DFT results

Q: What does r2SCAN+rVV10 give for a (101)-oriented surface of LiAuO₂ (I4₁22)?
A: The surface energy is 1.45 J/m².

Q: What does learned potential, on a structure that it relaxed and DFT didn't give for a (101̄1)-oriented surface of rhombohedral Ir₃Te₈?
A: The adsorption energy of H by a learned potential, which relaxed the structure is -0.79 eV, the adsorption energy of S by a learned potential, which relaxed the structure is -0.27 eV and the adsorption energy of H less that of S by a learned potential, which relaxed the structure is -0.52 eV.